DFT results

[LDA+SOC] UFeC2 in P4/nmm: electronic density of states near the Fermi level (within about 0.4 eV) = 1.244 states/eV per atom
[hybrid DFT (HSE06)] BaPtGaSnGe in Aem2: electronic density of states near the Fermi level (within about 0.4 eV) = 0.288 states/eV per atom
[DFT-LDA] Ge6SiC in R3m, neutral silicon vacancy, periodic cell with 32 atoms: electronic density of states near the Fermi level (within about 0.4 eV) = 0.150 states/eV per atom
[optB88-vdW] NiB in Cmcm, bromine dopant on a boron site, 1-in-12 replacement: electronic density of states near the Fermi level (within about 0.4 eV) = 0.410 states/eV per atom